Computed values

HSE06 hybrid DFT predicts that Mo4Ta (I4/mmm, #139) has a mean atomic volume of 15.9 Å³ per atom.
r2SCAN meta-GGA gives Nb8Ag (I4/mmm) a mean atomic volume of 18.0 Å³ per atom.
GGA-PBEsol gives Al3Ni5 (Cmmm, #65) (+1% (010) biaxial strain) a mean atomic volume of 11.4 Å³ per atom.
BLYP gives Sc3InGa2N6 (P3m1) a CBM effective mass of 0.31 m0.
r2SCAN meta-GGA gives ZnFeY2C (P4/mmm, #123) (uniaxial strain ε = +2.4% along [110]) a calculated bandgap energy of 0.00 eV.
optB88-vdW gives InAlZr8 (P4/m, #83) a calculated bandgap energy of 0.00 eV.
DFT-LDA gives GaBi3O (Pm-3m, #221) (remark: without LO-TO splitting) a highest optical phonon frequency at Γ of 161 1/cm.
GGA-PBEsol predicts that PtMo2Ti2 (I4/mmm, #139) has a mean atomic volume of 15.3 Å³ per atom.